Calculated properties

titanium monosilicide (TiSi) (Pnma) (0.2 at% Si above stoichiometry) was studied in r²SCAN + dilute-defect thermodynamics (remark: this method missed its lab check on diffusion in compounds; a lower path may exist; uses lower magnetic states in which it wasn't relaxed), where its total effective activation energy Q_c for diffusion parallel to the c axis by the Ti antisite/vacancy defect pair at 300 °C, sum of formation and migration terms equals 13.51 eV.
titanium trialuminide (Al₃Ti) (I4/mmm) (TiAl3-type (D0_22), 0.2 at.% Ti-rich) was studied in r²SCAN + dilute-defect thermodynamics (remark: this method missed its lab check on diffusion in compounds; uses lower magnetic states in which it wasn't relaxed), where its Q_eff ⊥ c (300 °C, Ti antisite-vacancy pair, formation + migration) equals 3.19 eV.